- tetragonal Ag1 Pd1 V2 (space group P4/mmm, tetragonal): LDA cell volume per atom 13.7 Å3/atom
- trigonal Pt1 Se8 Sn2 V1 (space group P3m1, trigonal), uniaxial strain ε = +0.8% along [0001]: HSEsol net magnetization 0.09 μ_B/atom
- rhombohedral Al7 Bi1 P2 Sb4 (space group R3m, rhombohedral): HSE06 calculated band gap 0.51 eV
- orthorhombic Ge1 S1 Se1 (space group I2_12_12_1, orthorhombic): PET-OMAD-S (machine-learned potential) cell volume per atom 24.9 Å3/atom